DFT results

Q: What does HSE06 give for CuTeI [P4_1]?
A: The calculated least direct gap is 1.45 eV.
In experiments on CuTeI (I41/amd), the optical gap is 1.4 eV (single crystal, 298 K, spectral reflectance).

Task: estimate the r2SCAN+U result for Cs5Co2O6(O2) [C2/m].
Answer: calculated least direct gap 0.81 eV

Q: What does PBE give for NaCoCl3 [Cc]?
A: The calculated least direct gap is 1.12 eV.

Task: estimate the r2SCAN result for olivine CoPO4.
Answer: calculated least direct gap 0.63 eV

Task: estimate the HSE06 result for CsBaAlF6 [F-43m].
Answer: calculated least direct gap 9.46 eV, density 4.52 g/cm³ and energy above competing phases 44 meV/atom

Task: estimate the r2SCAN result for LiOsO3 [Im-3].
Answer: calculated least direct gap 0.63 eV

Q: What does HSE06 give for Ag2HgO2 [C2/c]?
A: The calculated least direct gap is 1.02 eV.

Q: What does r2SCAN+U give for Cs2NiRhO6 [C2/c]?
A: The calculated least direct gap is 1.04 eV.

Task: estimate the r2SCAN0 result for HfSiO4 [I4_1/amd].
Answer: calculated least direct gap 8.88 eV, density 7.04 g/cm³ and energy above competing phases -44 meV/atom
In experiments on it, the density is 7 g/cm³ (hafnon, zircon type).

Task: estimate the HSE06 result for Cu2GeTeI2 [P3m1].
Answer: calculated least direct gap 1.64 eV

Task: estimate the HSE06 result for TaI4Br [Cc].
Answer: calculated least direct gap 2.22 eV

Q: What does HSE06 give for LiTl2GaF6 [Fm-3m]?
A: The calculated least direct gap is 5.46 eV, the calculated band gap with spin-orbit coupling is 5.26 eV, the density is 6.94 g/cm³ and the energy above competing phases is 23 meV/atom.

Task: estimate the HSE06 result for LiScSi [F-43m].
Answer: calculated least direct gap 1.26 eV

Task: estimate the HSEsol result for defect chalcopyrite CdAl2Te4 [I-4].
Answer: calculated least direct gap 2.54 eV, density 5.05 g/cm³ and energy above competing phases -24 meV/atom
In the lab, it shows a density of 5.1 g/cm³ (defect chalcopyrite, structure assignment uncertain).

Q: What does HSE06 give for Ca3B2O4F4 [C2]?
A: The calculated least direct gap is 7.74 eV.

Task: estimate the HSE06 result for NaReO4 [I4_1/a].
Answer: calculated least direct gap 5.40 eV, calculated band gap with spin-orbit coupling 5.35 eV and density 5.23 g/cm³
As measured, NaReO4 (I41/a) has a density of 5.39 g/cm³.

Q: What does r2SCAN+D4 give for PI4Br [R3m]?
A: The calculated least direct gap is 2.08 eV.

Q: What does HSE06 give for CaTe2O5 [P21/c]?
A: The calculated least direct gap is 4.82 eV.

Task: estimate the HSE06 result for RbLuHf2O6 [P-3m1].
Answer: calculated least direct gap 5.72 eV

Task: estimate the r2SCAN+rVV10 result for tetragonal EuVO4 [I4_1/amd].
Answer: calculated least direct gap 0.55 eV

Q: What does HSEsol give for Au3InCl6 [R-3]?
A: The calculated least direct gap is 3.74 eV, the density is 5.73 g/cm³ and the energy above competing phases is 63 meV/atom.

Task: estimate the r2SCANh result for Li7N2Cl [R-3m].
Answer: calculated least direct gap 2.67 eV, density 1.59 g/cm³ and energy above competing phases 1 meV/atom

Q: What does PBE give for CsAuI2 [Pa-3] (ISPIN = 1)?
A: The calculated least direct gap is 3.29 eV.

Task: estimate the HSEsol result for RbMgAuS2 [Cmme].
Answer: calculated least direct gap 2.93 eV, density 4.89 g/cm³ and energy above competing phases 17 meV/atom

Q: What does HSE06 give for Cs2BaSrI6 [P21/m]?
A: The calculated least direct gap is 4.48 eV.

Q: What does HSE06 give for TlS [Cmce]?
A: The calculated least direct gap is 0.95 eV.
In experiments on TlS (TlS II, α-NaFeO2 type, R-3m), the optical gap is 1.0 eV (298 K, metastable high-pressure phase, measured at ambient pressure; approximate, ±0.1 eV, optical absorption).

Task: estimate the r2SCANh result for YIn(AsO4)2 [I-4m2].
Answer: calculated least direct gap 4.37 eV, density 5.33 g/cm³ and energy above competing phases 25 meV/atom

Task: estimate the HSE06 result for CaCuGaP2 [P3m1].
Answer: calculated least direct gap 0.08 eV

Task: estimate the HSE06 result for Na2Cu2PH [Pmmn].
Answer: calculated least direct gap 1.57 eV, density 2.87 g/cm³ and energy above competing phases 135 meV/atom

Task: estimate the r2SCAN result for KMn2HS2 [P4/mmm].
Answer: calculated least direct gap 0.40 eV

Q: What does HSE06 give for Tl2TiCl6 [Fm-3m]?
A: The calculated least direct gap is 3.23 eV.

Q: What does HSE06 give for Ca7Zr3Sb2O18 [P3]?
A: The calculated least direct gap is 5.71 eV.